First-principles data

Within LAK on r2SCAN geometries, the O atom (of those within 4 Å) whose 1s level changes most at an O vacancy (charge 0) in non-crystalline In-Zn oxide of metal composition In:Zn = 1:2 (remark: such values missed their lab check; a learned potential made the glass; some sites may ionize in a larger cell; some sites aren't minima in HSE06; some sites include a lasting rearrangement of the glass) is found to have an average magnitude of C_Q = e²qQ/h for ¹⁷O over the 9 sites with a bonding environment of 1 In and 3 Zn of 1.85 MHz.